Computed values

At the PET-MAD-S 1.6 (machine-learned potential) level, Zn_In in ordered Mg2PtIn0.5Al0.5 (space group P-6m2) (1 out of 4) shows an energy of substitution of -0.05 eV. At the r2SCAN+D3(BJ)-ATM level, Be_C in monoclinic Ag2CO3 (1 out of 6) shows an energy of substitution of -0.04 eV. At the GGA-PBEsol level, Hg_In (site 2 of 3) in YSc3In3N7 (space group Cm) (1 out of 9) shows an energy of substitution of 2.90 eV. At the r²SCAN level, Ir_Si (site 1 of 2) in keatite (SiO2) (1 out of 12) (remark: doubtful: the run may have ended in a false, metastable or unconverged electronic or spin state) shows an energy of substitution of 10.02 eV. According to optB86b-vdW, Ge_Tl in CaTl2O4 (space group Cmcm) (1 out of 12) (remark: doubtful: it includes the strain energy of another functional's geometry) has an energy of substitution of -2.47 eV. At the GGA-PBEsol level, Hf_Ta in TaZn2Al5 (space group C2/m) (1 out of 4) shows an energy of substitution of -0.55 eV. According to HSE, B substituting for P (3-fold site) in Ba3Cu4P4 (space group P-3m1) (1 in 12) has an energy of substitution of 4.63 eV. At the r²SCAN level, Ag_Cu in ordered CuInS1.5Te0.5 (space group C2) (1 out of 8) shows an energy of substitution of 0.25 eV. According to LDA, As substituting for Sb (site 4 of 6) in In5GaSb6 (space group Cm) (1 in 18) (remark: doubtful: it includes the strain energy of another functional's geometry) has an energy of substitution of -0.25 eV. At the HSE06+D3(BJ) level, S_Te in Sb2Se2Te (space group R3m) (1 out of 7) shows an energy of substitution of -0.14 eV. According to r²SCAN, Cd substituting for Ag (9-fold site) in MgAgSb (space group I-4c2) (1 in 8) (remark: doubtful: a label or description may not fit the structure that was computed) has an energy of substitution of 0.73 eV. According to TPSS, a substitutional vanadium impurity at the W site (next to 6 S) in NbW3S6Se2 (space group Imm2) (1 out of 6) (remark: doubtful: it includes the strain energy of another functional's geometry) has an energy of substitution of -0.15 eV. At the r²SCAN level, Zn substituting for Zr (6-fold site) in hexagonal ZrO (space group P-62m) (1 in 18) shows an energy of substitution of 4.09 eV. According to GGA-PBEsol, Bi_Sn in Hf6MnSn2 (space group P-62m) (1 out of 6) (remark: doubtful) has an energy of substitution of 0.56 eV. According to r²SCAN, P_Se (site 3 of 4) in MgCd5Se4Te2 (space group P3m1) (1 out of 12) has an energy of substitution of 2.16 eV. According to GGA-PBEsol, Sc_Zn in LN-type ZnTiO3 (1 out of 8) has an energy of substitution of -4.15 eV. At the r2SCAN+SOC level, Sr_La in La3CSb (space group Pm-3m) (1 out of 24) shows an energy of substitution of 0.42 eV. According to HSE, W substituting for Mo in MoPd6Al (space group P4/mmm) (1 in 4) (remark: doubtful: it includes the strain energy of another functional's geometry) has an energy of substitution of -0.08 eV. According to GGA-PBEsol, Ca_Ga (site 2 of 2) in monoclinic Ga2Se3 (1 out of 20) has an energy of substitution of -0.94 eV. At the r²SCAN level, Hf_Nb (14-fold site) in Ti2Nb5Mo (space group I4/mmm) (1 out of 20) shows an energy of substitution of 0.16 eV. According to LDA, Rh_Co in CaCo2SiP (space group I4mm) (1 out of 10) (remark: doubtful: it includes the strain energy of another functional's geometry) has an energy of substitution of -0.27 eV. At the GGA-PBEsol level, Pb_In (site 1 of 2) in ordered In0.75Al0.25As (space group Amm2) (1 out of 12) shows an energy of substitution of 1.13 eV. At the GGA-PBEsol level, H_O (next to 4 La) in La2Sn2O7 (space group Fd-3m) (1 out of 28) (remark: doubtful) shows an energy of substitution of 5.98 eV. At the GGA-PBEsol level, Al_Sn (site 1 of 4) in ordered Sn0.5Ge0.5 (space group R3m) (1 out of 16) shows an energy of substitution of 0.13 eV.